PBEsol on HSE06 geometries predicts that the (Al_Si–N_Si) defect complex in c-Si (charge -1, spin 1/2, about Cs symmetry, nucleus: Si with 4 Si at 2.35 to 2.36 Å, 3.77 Å from the atom with the most spin) (remark: the isotropic part lacks core polarization) has a Si-29 contact hyperfine constant of -26.2 MHz and a ²⁹Si dipolar hyperfine coupling T (A∥ = a_iso + 2T) of -3.16 MHz.